## CaAgSb (Pnma)
HSE results
remark: doubtful: it includes the strain energy of another functional's geometry
formation energy from the elements: -0.78 eV per atom

## Mg5ZnO6 (P-4m2)
HSE results
volume per atom: 14.5 Å³ per atom

## LaPtRhGe2, (100) film, about 8 Å thick (on the ordered crystal's own axes), with Ni for the outermost Pt
HSE results
average DOS within approximately ±0.2 eV of the Fermi level: 0.490 states/eV per atom

## bridgmanite (MgSiO3) (Pnma), Ge substituting for Mg, 1 in 8
HSE results
lattice constant a: 4.947 Å
lattice parameter b: 6.925 Å
c lattice constant: 4.814 Å
average bond length at the dopant site (8 nearest neighbors): 2.323 Å
change in average atomic volume: 2.016 %

## WPt12 (Im-3), neutral H interstitial, 26-atom cell
r²SCAN results
greatest distance moved by any host atom: 0.023 Å

## Cs2K2ZnSb2 (R-3m)
TPSSh results
computed bandgap energy: 1.63 eV

## CrNi4 (I4/m), (0 0 1) facet, 5.2 Å film
v2-sregTM results
average DOS within approximately ±0.2 eV of the Fermi level: 1.538 states/eV per atom
spin polarisation in the vicinity of the Fermi level: -3.54 %
largest local spin magnetic moment μ_spin: 3.423 Bohr magnetons

## PuOBr (P4/nmm), (1 0 0) facet, 4.0 Å film
HSEsol results
conduction band minimum below the vacuum level: 2.96 eV

## NbRuCu (I4mm)
SevenNet-l3i5 (machine-learned potential) results
lowest Γ-point phonon frequency excluding acoustic modes (imaginary reported as negative): 158.2 cm^-1

## alpha-Sr2CrO4 (I4/mmm)
GGA-PBEsol results
magnetic moment: 0.28 μB/atom

## LiLa2FeO6 (R-3), point defect Pt_{Li}, 1 in 4
GGA-PBEsol results
remark: not the ground state; doubtful: the moment doesn't fit the electron count, so bands are partly filled on this k-mesh
total spin moment per cell: 14.34 Bohr magnetons
largest local spin magnetic moment μ_spin: 2.859 Bohr magnetons

## Na2FeBr4 (Cmmm), Cl substituting for Br (5-fold site), 25% Cl
HSE results
remark: doubtful: the run may have ended in a false, metastable or unconverged electronic or spin state
computed width of the largest electronic gap close to EF: 3.283 eV
computed energy of the lowest unoccupied state relative to the highest occupied state: 3.283 eV

## TaSnS3Se (P3m1), N substituting for S (site 2 of 3), 1 in 12
PET-MAD-S 1.6 (machine-learned potential) results
remark: doubtful: it includes the strain energy of another functional's geometry
substitution energy E_sub: 2.47 eV

## SrGaSb (Pnma)
AM05 results
remark: doubtful: it includes the strain energy of another functional's geometry
formation energy from the elements: -0.71 eV per atom

## Y2PtTe, (11-20) surface slab, about 10 Å thick (on the ordered crystal's own axes)
HSEsol+SOC results
computed bandgap energy: 0.00 eV

## IrGe4 (P3121), point defect Mg_{Ir}, 1 in 6
rev-vdW-DF2 results
average DOS within approximately ±0.4 eV of the Fermi level: 0.295 states/eV per atom

## Co4NiSi10 (I4/mmm)
GFN1-xTB (tight binding) results
bulk modulus B0: 148 GPa

## MnNiS4, P substituting for S (next to 1 Mn and 2 Ni) in a sheet, 1 in 24
r²SCAN results
lattice constant a: 3.344 Å
lattice parameter b: 5.799 Å
out-of-plane distance between the outermost atoms: 2.637 Å
average bond length at the dopant site (3 nearest neighbors): 2.243 Å
relative change in area per atom: 0.900 %

## Rh2CuSi (Fm-3m), point defect Mn_{Cu}, 1 in 8
PET-OMat-S (machine-learned potential) results
substitution energy E_sub: -0.21 eV

## Ba5Ga (P4/mmm), (1 1 0) facet, 8.8 Å film
GGA-PBEsol results
work function: 2.48 eV

## HfTaSe2Te2 (P2/m), freestanding sheet, 3 layers
DFT-LDA results
work function: 4.87 eV

## InAl7P2As6 (R3m), neutral point defect v_{Al} (site 7 of 7), 48-atom cell
mBEEF results
computed width of the largest electronic gap close to EF: 1.392 eV
computed energy of the lowest unoccupied state relative to the highest occupied state: 0.000 eV

## IrCuO4 (I41md), neutral point defect v_{O} (next to 1 Cu and 2 Ir), 24-atom cell
v2-sregTM results
average DOS within approximately ±0.4 eV of the Fermi level: 0.622 states/eV per atom

## Na3Ca2BiO6 (Fddd), neutral point defect v_{Ca}, 24-atom cell, from the pure elements
HSE results
remark: doubtful: it includes the strain energy of another functional's geometry
E_f: 10.08 eV